Simulation summary

compound & system & functional & remark & d_min(Zr_ads···H_surf), nonbonded [angstrom] \\
\hline
Zr(NEtMe)4 adsorbed on α-cristobalite SiO2(101) with 2.4 OSiMe3 and 2.4 OH per nm² & coverage 0.61 per nm², intact & r2SCAN+rVV10 & one of several forms of this termination & 3.52 \\